Calculated properties

low-density a-InGaZnO4 (ρ = 4.75 g/cm³), O atom (bonded to 1 In, 1 Ga and 1 Zn at 1.85 to 2.13 Å), defect-free, quenched sample 6 / LAK on r2SCAN geometries (remark: such values missed their lab check; a learned potential made the glass; the sign means little, as η is near 1) / oxygen-17 quadrupolar coupling C_Q -4.85 MHz